First-principles data

MoCoGe (P6₃/mmc), 6 GPa
functional: SCAN
remark: doubtful: it includes the strain energy of another functional's geometry
enthalpy relative to the Pnma structure: 129.5 meV/atom

CS₂ (P4₂/mnm), 1.5 GPa
functional: r2SCAN+D3(BJ)
enthalpy relative to the Pnma structure: 18.63 meV/atom